Calculated properties

## InScN2 in I4_1/amd
DFT-r2SCAN results
a: 4.604 Å
lattice constant c: 9.136 Å
volumetric mass density: 6.440 g/cc
⟨dNN⟩: 2.249 Å
minimum first-shell coordination distance d_min of In: 2.303 Å
longest In bond length in the first coordination shell: 2.337 Å

## Ga2PdPtTi2 in P-6m2, under 16 GPa
DFT-PBEsol results
a: 4.286 Å
lattice constant c: 5.164 Å
volumetric mass density: 10.85 g/cc
⟨dNN⟩: 2.509 Å
minimum first-shell coordination distance d_min of Ti: 2.578 Å
longest Ti bond length in the first coordination shell: 2.792 Å

## TiCu2Ge in P4/mmm
DFT-r2SCAN results
a: 3.686 Å
lattice constant c: 4.001 Å
volumetric mass density: 7.560 g/cc
⟨dNN⟩: 2.607 Å

## YScInN3 in I4mm, +0.8% biaxial strain in the (001) plane
DFT-r2SCAN results
a: 3.360 Å
lattice constant c: 13.97 Å
volumetric mass density: 6.119 g/cc
⟨dNN⟩: 2.265 Å
minimum first-shell coordination distance d_min of Sc: 2.226 Å
longest Sc bond length in the first coordination shell: 2.376 Å